First-principles data

A Zn atom (neighbours O at 1.87, 1.90 and 1.96 Å; nearest metal In at 2.80 Å; 2.21 Å from the defect) at an O vacancy with one H 3.1 Å away (charge 0; as H on metal; the missing O was bonded to 2 Ga and 1 Zn; the metals nearest to the vacant site are In at 1.9 Å, Zn at 2.2 Å, Ga at 2.7 Å, In at 3.0 Å and Ga at 3.1 Å) in non-crystalline In–Ga–Zn oxide with [In]:[Ga]:[Zn] = 1:1:2 was studied in LAK on r2SCAN geometries (remark: not checked against measurements; a learned potential made the glass; it may ionize in a larger cell; the isotropic part lacks core polarization; this form is never the stable one in HSE06), where its isotropic ⁶⁷Zn hyperfine coupling constant equals 48.9 MHz, its ⁶⁷Zn hyperfine principal value (smallest in magnitude) equals 42.7 MHz, its principal value of A(⁶⁷Zn) with the second-largest magnitude equals 44.1 MHz and its largest-magnitude ⁶⁷Zn A-tensor principal component equals 60.0 MHz.